{"formula": "ordered Ba0.5Ca0.5F2", "sg": "I4_1/amd, tetragonal", "case": "element: F, temperature: 800, vacancies: 0", "xc": "PET-MAD corrected by r2SCAN+U, by classical dynamics", "log10 of F's tracer diffusion coefficient (or its upper limit) at 800 K in the perfect crystal, in dynamics under a potential corrected by DFT [cm²/s]": -5.60, "log ionic conductivity of F (or its upper limit) at 800 K in the perfect crystal [log₁₀ of S/cm]": -0.30}